Computed values

According to r2SCAN+rVV10, a loss peak (mostly the O-C stretch of CH3 bonded to O) in the infrared difference spectrum (after less before, reacting groups only, field normal to the surface, 20 cm-1 line width) of the step O-Hf(OMe)3* + H2S → O-Hf(OMe)2(SH)* + MeOH (earlier: Hf(OMe)4 monomer binds at O-H and loses OMe as MeOH) on low-cristobalite SiO2(101) (single-silanol coverage: 4.9 nm⁻²) (cell area 1.6 nm²) (remark: not checked against measurements; the product may have lower forms) has a decrease in IR intensity per cell (single-line equivalent, matched by peak height) of 93 km/mol.
At the r2SCAN+rVV10 level, a loss peak (mostly the O-H stretch of hydrogen-bonded OH bonded to Ga and In) in the infrared difference spectrum (after less before, reacting groups only, field normal to the surface, 20 cm-1 line width) of the step O-H* + O-MoO2Cl* → (O)2MoO2* + HCl (earlier: MoO2Cl2 binds at O-H and loses Cl as HCl) on amorphous InGaZnO4 surface carrying 6.9 × 10¹⁴ OH/cm² (cell area 1.2 nm²) (remark: not checked against measurements; one small patch, and a learned potential made the glass; the product may have lower forms) shows a decrease in IR intensity per cell (single-line equivalent, matched by peak height) of 86 km/mol.